DFT results

ZrTi2MoGe2 [P4mm] by r2SCAN → density of states within about 0.4 eV of the Fermi level 0.632 states/eV per atom, shear modulus (Hill average) 69.72 GPa, Young's modulus (Hill average) 181.9 GPa, elastic constant C11 213.0 GPa, elastic constant C12 139.3 GPa, elastic constant C13 97.88 GPa
CdIn2SeTe3 [No. 1] by HSE06 → calculated widest gap near the Fermi level 1.694 eV, calculated gap between filled and empty levels 1.694 eV
Ca2ScAg3 [No. 123], Pd_Ag (13-fold site), 8.33% Pd by HSE06 → density of states within about 0.4 eV of the Fermi level 0.584 states/eV per atom
Ag2MnSiS4 [No. 121] by r2SCAN → elastic Debye temperature 247.4 K
PtSbS [No. 198], neutral S_Pt, 24-atom cell, from the pure elements by LDA (remark: doubtful: it includes the strain energy of another functional's geometry) → formation energy 1.51 eV
Y3RuO6 [No. 148], neutral Y_Ru (site 1 of 2), 40-atom cell, from the pure elements by r2SCAN (remark: doubtful: it includes the strain energy of another functional's geometry) → formation energy -2.77 eV
BaAuGa2 [No. 166], (11-20)-oriented surface, 8.8 Å film by PET-OMat-S (machine-learned potential) → surface energy 0.54 J/m2
Hf5Ga [No. 65], Li_Ga, 1 in 6 by r2SCAN → density of states within about 0.4 eV of the Fermi level 0.953 states/eV per atom